DFT results

* Nb4AuZnC2 (P-6m2): r2SCAN C 2p electron count per atom (filled states) 3.2, EF-referenced center of mass of the occupied C 2p partial DOS -4.60 eV
* LaGaBr4 (C2/m, monoclinic): r2SCAN+rVV10 shifted to the HSE06 gap zero-frequency electronic refractive index 2.01, high-frequency dielectric constant ε∞ 4.06, index of refraction at 589 nm 2.10, Δn (long-wavelength limit) 0.155, birefringence at a wavelength of 589 nm 0.191, Abbe no. 16
* MgZnTe2 (Pmn21): r2SCAN+rVV10 C11 68.8 GPa, C12 34.4 GPa, C13 26.2 GPa, C22 71.5 GPa, C23 30.0 GPa, C33 78.3 GPa
* Ca3Ir4Sn4 (I-43m, cubic): r2SCAN V/N 23.3 Å³/atom
* RbScGeCl6 (P312, trigonal): r2SCAN+rVV10 EFG tensor eigenvalue Vzz for Cl -6.14 ×10²¹ V/m², EFG asymmetry parameter η at the Cl site 0.54, Cl quadrupolar coupling magnitude 12.1 MHz, Cl NQR frequency ν_NQR (highest line) 6.35 MHz
* monazite-type terbium orthophosphate: HSE06 (remark: 4f levels left out) calculated bandgap energy 7.77 eV
* CoRhTe4 (P2/m, monoclinic): r2SCAN+rVV10 elastic shear modulus 23.0 GPa, modulus of elasticity 60.6 GPa, Poisson coefficient 0.32, crystal density 7.98 g/cm^3, bulk modulus (K) 48.4 GPa, universal elastic anisotropy index 1.7
* La3Ni4Sb4 (Immm, orthorhombic), 121Sb Mössbauer effect: r2SCAN ⟨δ⟩ relative to InSb 1.87 mm/s
* YZrAu4 (P4/mmm, tetragonal): r2SCAN Y 4d electron count per atom (filled states) 2.3, EF-referenced center of mass of the occupied Y 4d partial DOS -3.04 eV, Zr 4d electron count per atom (filled states) 3.1, EF-referenced center of mass of the occupied Zr 4d partial DOS -2.96 eV, Au 5d electron count per atom (filled states) 9.6, EF-referenced center of mass of the occupied Au 5d partial DOS -5.10 eV
* Ti5Si2Sb2 (Cmce, orthorhombic): r2SCAN real relative permittivity (n² − k²) at 633 nm 3.1, dielectric loss factor ε″ at 633 nm wavelength 15
* BeAlF5 (C2/c, monoclinic): r2SCAN+SOC VB spin splitting 0.00 meV, linear spin-splitting coefficient for holes 0.00 eV Å, conduction band spin-splitting energy 0.00 meV, linear spin-splitting coefficient of the conduction band 0.00 eV Å
* LiInCl4 (C2/m): r2SCAN+rVV10 electron effective mass parallel to the layers 0.47 m_0, density of states effective mass for electrons 0.52 m_0, conduction band effective density of states Nc at 300 K 9.5e+18 per cm³, spacing of the two lowest CBs 2.78 eV, hole effective mass 3.1 m_0, effective hole mass in the layer plane 5.9 m_0